Simulation summary

We ran r2SCAN + Landauer transport on P at the Σ5 (310)[001] symmetric tilt grain boundary of Rh (fcc) (interstitial, 4.38 solute atoms per nm²) (remark: this method missed its lab check on pure metals' clean boundaries; the solute changed the boundary's structure; may not be converged) and found that its specific resistance added to the clean boundary's is 0.021 fΩ m², its specific resistance is 0.546 fΩ m², its mean electron reflection probability is 56.3 % and its Landauer conductance per area is 1.032 ×10¹⁵ S/m².

When substitutional Al (on Ti) at the (011) twin interface in Strukturbericht C54 TiSi$_2$ (0.88 solute atoms per nm², with a the shortest axis and c the longest) is calculated with r2SCAN + Landauer transport (remark: this method missed its lab check on pure metals' clean boundaries; may not be converged), the specific resistance added to the clean boundary's is 0.239 fΩ m², the specific resistance is 1.07 fΩ m², the mean electron reflection probability is 39.5 % and the Landauer conductance per area is 0.3703 ×10¹⁵ S/m².

When Ti at the Σ3 (111)[1-10] symmetric tilt grain boundary (coherent twin) in fcc Cu (substituting for Cu, 6.02 solute atoms per nm²) is calculated with LAK + Landauer transport (remark: the same calculation in r2SCAN missed its lab check on pure metals' clean boundaries; the solute hardly binds there; the solute's site lies off the boundary plane; may not be converged), the specific resistance added to the clean boundary's is 0.833 fΩ m², the specific resistance is 0.859 fΩ m², the mean electron reflection probability is 48.9 % and the Landauer conductance per area is 0.5701 ×10¹⁵ S/m².

We ran LAK + Landauer transport on P at the Σ7 (321)[-111] symmetric tilt grain boundary in bcc W (interstitial, 2.66 solute atoms per nm²) (remark: the same calculation in r2SCAN missed its lab check on pure metals' clean boundaries; may not be converged) and found that its specific resistance added to the clean boundary's is 0.81 fΩ m², its specific resistance is 2.19 fΩ m², its mean electron reflection probability is 61.3 % and its Landauer conductance per area is 0.2803 ×10¹⁵ S/m².

When interstitial O at the Σ3 (112)[1-10] symmetric tilt grain boundary in CsCl-type RuAl (2.29 solute atoms per nm²) is calculated with LAK + Landauer transport (remark: the same calculation in r2SCAN missed its lab check on pure metals' clean boundaries), the specific resistance added to the clean boundary's is 0.352 fΩ m², the specific resistance is 1.05 fΩ m², the mean electron reflection probability is 58.9 % and the Landauer conductance per area is 0.5610 ×10¹⁵ S/m².

When O at the symmetric Σ5 (310)[001] tilt GB in Mo (bcc) (interstitial, 3.19 solute atoms per nm²) is calculated with PBEsol + Landauer transport (remark: the same calculation in r2SCAN missed its lab check on pure metals' clean boundaries), the specific resistance added to the clean boundary's is 0.345 fΩ m², the specific resistance is 0.981 fΩ m², the mean electron reflection probability is 55.4 % and the Landauer conductance per area is 0.5648 ×10¹⁵ S/m².

We ran r2SCAN + Landauer transport on Ag at the (10-12)[1-210] symmetric tilt grain boundary in hcp Ru (substituting for Ru, 5.84 solute atoms per nm²) (remark: this method missed its lab check on pure metals' clean boundaries; may not be converged) and found that its specific resistance added to the clean boundary's is 0.318 fΩ m², its specific resistance is 0.863 fΩ m², its mean electron reflection probability is 60.0 % and its Landauer conductance per area is 0.6959 ×10¹⁵ S/m².

We ran LAK + Landauer transport on Zn substituting for Al at the Σ3 (112)[1-10] symmetric tilt grain boundary in CsCl-type NiAl (1.24 solute atoms per nm²) (remark: the same calculation in r2SCAN missed its lab check on pure metals' clean boundaries; may not be converged) and found that its specific resistance added to the clean boundary's is 0.003 fΩ m², its specific resistance is 0.309 fΩ m², its mean electron reflection probability is 24.4 % and its Landauer conductance per area is 0.7903 ×10¹⁵ S/m².

We ran PBEsol + Landauer transport on Σ11 (113)[1-10] symmetric tilt grain boundary of CaF2-structured CoSi$_2$ with substitutional Ni on Co sites (1.07 solute atoms per nm²) (remark: the same calculation in r2SCAN missed its lab check on pure metals' clean boundaries; the solute hardly binds there; the solute's site lies off the boundary plane; may not be converged) and found that its specific resistance added to the clean boundary's is 0.080 fΩ m², its specific resistance is 1.95 fΩ m², its mean electron reflection probability is 61.2 % and its Landauer conductance per area is 0.3144 ×10¹⁵ S/m².

We ran r2SCAN + Landauer transport on Mn at the Σ7 (321)[-111] symmetric tilt grain boundary in fcc Ir (substituting for Ir, 1.21 solute atoms per nm²) (remark: this method missed its lab check on pure metals' clean boundaries; what a magnetic solute adds depends strongly on the functional; may not be converged) and found that its specific resistance added to the clean boundary's is 0.048 fΩ m², its specific resistance is 0.803 fΩ m², its mean electron reflection probability is 61.7 % and its Landauer conductance per area is 0.7677 ×10¹⁵ S/m².

When chlorine substituted for nickel at the (011) twin boundary in MnP-structured NiSi (1.51 solute atoms per nm²) is calculated with r2SCAN + Landauer transport (remark: this method missed its lab check on pure metals' clean boundaries; may not be converged), the specific resistance added to the clean boundary's is 0.36 fΩ m², the specific resistance is 2.20 fΩ m², the mean electron reflection probability is 55.3 % and the Landauer conductance per area is 0.2515 ×10¹⁵ S/m².

When titanium substituted on the Al sublattice at the symmetric (101)[010] tilt grain boundary in θ-CuAl$_2$ (4.34 solute atoms per nm²) is calculated with LAK + Landauer transport (remark: the same calculation in r2SCAN missed its lab check on pure metals' clean boundaries; a lower structure of the clean boundary exists; may not be converged), the specific resistance added to the clean boundary's is 0.674 fΩ m², the specific resistance is 1.35 fΩ m², the mean electron reflection probability is 56.4 % and the Landauer conductance per area is 0.4177 ×10¹⁵ S/m².

We ran LAK + Landauer transport on the Mg-substituted (112)[1-10] STGB (Si site) of C11b MoSi$_2$ (1.22 solute atoms per nm²) (remark: the same calculation in r2SCAN missed its lab check on pure metals' clean boundaries; the functionals differ widely on the added resistance; may not be converged; sensitive to the cell, as the crystal has few channels) and found that its specific resistance added to the clean boundary's is 5.3 fΩ m², its specific resistance is 21.7 fΩ m², its mean electron reflection probability is 71.6 % and its Landauer conductance per area is 0.03305 ×10¹⁵ S/m².